DFT results

Compound  Space group  Method  Onset of direct absorption at 1 per μm [eV]  Calculated onset above band gap [eV]  Onset of direct absorption at 10 per μm [eV]  Direct absorption at 589 nm [per μm]  Efficiency of an ideal solar cell 0.5 μm thick by direct absorption [%]
BiBr3  C2/m  r2SCAN+rVV10 shifted to the HSE06 gap  3.51  0.06  3.95  0.00  1.2
C12H16ClN  P21  r2SCAN+rVV10 shifted to the HSE06 gap  5.57  0.09  5.58  0.00  0.0
Li7P3S11  P-1  r2SCAN shifted to the HSE06 gap  3.96  0.25  4.53  0.00  0.1
Nb2O5  C2  r2SCAN shifted to the HSE06 gap  3.89  0.62  3.96  0.00  0.1
ZnSbO2Cl  P21/m  r2SCAN+rVV10 shifted to the HSE06 gap  4.30  0.40  4.81  0.00  0.0
RbNiBr3  P63/mmc  r2SCAN+U+rVV10 shifted to the HSE06 gap  3.73  0.11  3.91  0.00  0.5
Co(H2SeO3)2Cl2·2H2O  P21/c  r2SCAN+U+rVV10 shifted to the HSE06 gap  5.26  0.59  5.34  0.00  0.0
LaBi7Ti6O24  P1  r2SCAN shifted to the HSE06 gap  4.26  0.45  4.64  0.00  0.0
orthorhombic Br5PbTl3  -  r2SCAN+rVV10 shifted to the HSE06 gap  3.75  0.06  3.97  0.00  0.4
BiC2FrO6  C2/c  r2SCAN shifted to the HSE06 gap  5.81  0.09  6.14  0.00  0.0
Cr2O13P4  P21/c  r2SCAN+U shifted to the HSE06 gap  4.91  0.20  6.38  0.00  0.0
C11H6ClMnO4S  P-1  r2SCAN+rVV10 shifted to the HSE06 gap  3.84  0.10  4.29  0.00  0.2
BiCs3O8V2  P-3m1  r2SCAN shifted to the HSE06 gap with spin–orbit coupling  4.25  0.03  4.25  0.00  0.0
C15H11NO2  P21  r2SCAN+rVV10 shifted to the HSE06 gap  2.83  0.09  3.01  0.00  6.0
C7H7BF3KO  Pca21  r2SCAN+rVV10 shifted to the HSE06 gap  5.00  0.01  5.10  0.00  0.0
CsMo2O8Tl  P-3m1  r2SCAN shifted to the HSE06 gap  4.86  0.12  5.23  0.00  0.0
CaNpBr6  C2/m  r2SCAN+rVV10 shifted to the HSE06 gap  3.42  0.48  3.53  0.00  2.6
ordered Cs0.5K0.5H2  P1  r2SCAN shifted to the HSE06 gap  3.81  0.08  4.17  0.00  0.3
Cl5NpRb  C2/c  r2SCAN+rVV10 shifted to the HSE06 gap  3.73  0.48  4.57  0.00  0.7
BrCl4NaPa  C2/m  r2SCAN+rVV10 shifted to the HSE06 gap  4.44  1.39  6.14  0.00  0.4
NaI·H2O  Pmma  r2SCAN+rVV10 shifted to the HSE06 gap  4.95  0.20  5.67  0.00  0.0
ordered Rb0.5K0.5Cl  R-3m  r2SCAN+rVV10 shifted to the HSE06 gap  6.46  0.01  7.22  0.00  0.0
Cs2CoS2  Ibam  r2SCAN+rVV10 shifted to the HSE06 gap  3.50  0.06  3.55  0.00  1.2
Ti2(PO4)2(SO4)  Cc  r2SCAN shifted to the HSE06 gap  4.47  0.09  4.66  0.00  0.0
CrF5  P21  r2SCAN+U+rVV10 shifted to the HSE06 gap  3.04  0.02  4.94  0.00  3.2
CrF6Fr2Li  P-3m1  r2SCAN+U shifted to the HSE06 gap  8.33  2.34  8.49  0.00  0.0
F5SrTl  C2/c  r2SCAN shifted to the HSE06 gap  5.03  0.09  5.57  0.00  0.0
PaO(PO4)  C2/c  r2SCAN shifted to the HSE06 gap  5.34  0.32  5.65  0.00  0.0
BaBe2F8K2  R-3m  r2SCAN shifted to the HSE06 gap  9.87  0.16  10.37  0.00  0.0
O7SbY3  Cmcm  r2SCAN shifted to the HSE06 gap  5.34  0.48  6.07  0.00  0.0
beta-BH4Na  P42/nmc  r2SCAN shifted to the HSE06 gap  8.17  0.55  8.44  0.00  0.0
LaO4Rb5  Pmmn  r2SCAN+rVV10 shifted to the HSE06 gap  3.82  1.02  4.43  0.00  1.1